Calculated properties

formula	space group	functional	bulk modulus [GPa]
LiCNi3	Pm-3m	PBE	164
Rb4ZnPAs	R3m	MACE-MPA-0 (machine-learned potential)	14
SiGe	Cm	Tersoff (force field)	86
InCoNi	P63/mmc	PET-OMat-S (machine-learned potential)	135
BiLiMg	F-43m	SevenNet-0 (machine-learned potential)	33
Sn2TiGeS4Se4	C2	PET-OMAD-S (machine-learned potential)	15
AlY2ScO6	R3	SevenNet-l3i5 (machine-learned potential)	156
B2 AlRh	Pm-3m	LDA	222